[DFT-HSE06] Cd3Hg2S4Se (Cm): calculated widest gap near the Fermi level = 0.924 eV, calculated gap between filled and empty levels = 0.924 eV
[MACE-MPA-0 (machine-learned potential)] SnGeSeTe (R3m): volume = 28.6 Å³/atom
[vdW-DF2] G-phase Mn6Ni16Ge7, lead incorporated on the germanium sublattice (site 1 of 2), 1 in 7 (remark: doubtful: the average over energy may be far from the value at the Fermi level itself, and can even change the other way): spin polarisation near the Fermi level = -15.07 %
[DFT-r2SCAN] MgTiO3, sheet: lattice constant a = 5.150 Å, height between the outermost atoms = 3.028 Å